[r2SCAN+U+rVV10] Ti4NbO8 in Cm (remark: the magnetic order is undecided): magnetic moment = 0.08 μB per atom
[r2SCAN+rVV10] Sc2TiPt3 in P4/mmm: magnetic moment = 0.00 μB per atom
[revTPSS] MnP-type PdGe in Pnma: magnetic moment = 0.00 μB per atom
[DFT (r2SCAN)] Sc12Co5In in Immm (remark: the magnetic order is undecided): magnetic moment = 0.00 μB per atom
[DFT (r2SCAN)] NaSrZrSbO6 in F-43m: magnetic moment = 0.00 μB per atom
[DFT (r2SCAN)] Y4Te2Se in R-3m (remark: the magnetic order is undecided): magnetic moment = 0.01 μB per atom
[DFT (r2SCAN)] HfTaMn in I4mm: magnetic moment = 0.00 μB per atom
[r2SCAN+rVV10] ThWB4 in Cmmm: magnetic moment = 0.00 μB per atom
[rev-vdW-DF2] InSbSe3 in Cmc2_1: magnetic moment = 0.00 μB per atom
[DFT (r2SCAN)] ScMg2Ag in Fm-3m: magnetic moment = 0.00 μB per atom
[DFT (r2SCAN)] Zr4FeZn3 in P4/mmm (remark: the magnetic order is undecided): magnetic moment = 0.00 μB per atom
[DFT (r2SCAN)] Gd2ZrN3 in P-3m1 (remark: the magnetic order is undecided): magnetic moment = 0.00 μB per atom
[DFT (PBEsol)] V3B2 in P4/mbm: magnetic moment = 0.00 μB per atom
[r2SCAN+rVV10] CrSi2-type HfSn2: magnetic moment = 0.00 μB per atom
[DFT (r2SCAN)] WCd7Zn8Si16P32 in I-4: magnetic moment = 0.00 μB per atom
[DFT (r2SCAN)] SrY15Pt16P16 in Fmm2: magnetic moment = 0.00 μB per atom